First-principles data

HSE06 hybrid DFT run on m-ZrO2, defect pair of Ca substituting for Zr and Cl substituting for O, charge -2, spin 1/2, on the O site with 3 Zr at a mean 2.09 Å, about C1 symmetry, nucleus: Zr with 7 O at 2.06 to 2.29 Å, 5.56 Å from the atom with the most spin (remark: hardly checked against measurements for such a metal; much of the isotropic part may be the PAW potential's error; the isotropic part is numerically unsure by about 3 MHz; the orbital term is left out, and may be large; the isotropic part lacks core polarization) finished: ⁹¹Zr isotropic hyperfine coupling constant = -5.35 MHz